DFT results

Au [Fm3̄m], (101̄0) surface, 11.1-Å-thick slab | r²SCAN | surface energy: 1.0 J/m²; vs observed: Au (fcc, Fm-3m): mean surface energy = 1.4 J/m²
WCrB [Immm], (100) surface, 4.6-Å-thick slab | r²SCAN | workfunction: 4.6 eV